| compound | symmetry | system | method | result |
|---|---|---|---|---|
| SrIrCoO6 | #149 | - | r2SCAN | average volume per atom 13 Å³/atom |
| BaCu2Te2 (010) surface | #62 | 8.8 Å film | HSE06 | CBM depth below vacuum 2.4 eV |
| RuNi5Cu2 | Immm | - | r2SCAN | total magnetic moment per atom 0.6 μB/atom |
| NaAlPb2O6 | R3 | - | r2SCAN | length of lattice vector a 5.406 Å; lattice constant c 14.47 Å |
| La5AgSn2 | I4/mmm | neutral La-on-Sn antisite, 32-atom cell | r2SCAN | mean radial displacement of the defect's first coordination shell (positive outward) 0.058 Å; maximum displacement of a host atom from its unrelaxed position 0.152 Å |
| BaSr2Au6 | - | (10-10) slab, about 7 Å thick ({11-20} on the underlying hexagonal axes), with Pt for the outermost Au | r2SCAN | density of states within about 0.2 eV of the Fermi energy 0.652 states/eV per atom |
| Zr3ZnN (110) surface | #63 | 9.5 Å film | HSEsol | calculated VBM–CBM gap 0.0 eV |
| Pd7Au3 (110) surface | #12 | 7.6 Å film | MACE-MPA-0 (machine-learned potential) | specific surface energy 1.4 J/m² |